r2SCAN meta-GGA run on NbWGe in P-62m finished: crystallographic density Dx = 12.05 g/cm3, average distance from each atom to its closest neighbor = 2.605 Å, cell length a = 7.052 Å, cell length c = 3.353 Å, mean bond length between the Nb site and its 13 nearest neighbours = 2.942 Å
WC run on BaBi2ZrO6 (barium bismuth zirconium oxide) in R-3, rhombohedral, under 1.5 GPa finished: mean atomic volume = 17.0 Å³ per atom